DFT results

Within r²SCAN, the (11-20) surface of AgLaO2 (P6_3/mmc, hexagonal) (5.8 Å film) is found to have an electron affinity of 1.60 eV.
Within GGA-PBE, S substituting for N (site 3 of 6) in AlScN2 (P3m1, trigonal) (1 in 18) is found to have a lattice constant a of 3.334 Å, a lattice constant c of 16.13 Å, a mean distance from the doped site to its 4 nearest neighbours of 2.412 Å and a change in volume per atom of 2.954 %.
Within GGA-PBEsol, the (10-10) surface of Hf2CO (R-3m) (4.7 Å film) is found to have a surface energy of 2.57 J/m2.
A 2D sheet of indium(II) sulfide (InS) (P6_3/mmc, hexagonal) (4 layers) was studied in DFT-LDA, where its electron affinity equals 5.12 eV.
When ZnO (P63mc) is measured, the band gap is 3.4 eV (0 K). Within HSE06@PBE, rock-salt zinc monoxide is found to have a calculated band gap of 2.74 eV.
The (010) surface of Ti5ZrN6 (C2/m, monoclinic) (13.7 Å film) was studied in r²SCAN+rVV10, where its work function equals 3.18 eV.
Within r²SCAN, Hf substituting for Ti (3-fold site) in titanium aluminium carbide 312 MAX phase (1 in 24) is found to have a lattice constant a of 3.079 Å, a lattice constant c of 18.68 Å, a mean distance from the doped site to its 3 nearest neighbours of 2.172 Å and a change in volume per atom of 0.884 %.
Experiment gives SnO2 (P42/mnm) an ionisation energy of 8.6 eV. The (100) surface of columbite-type tin(IV) oxide (9.5 Å film) was studied in GGA-PBE, where its ionization energy equals 7.74 eV.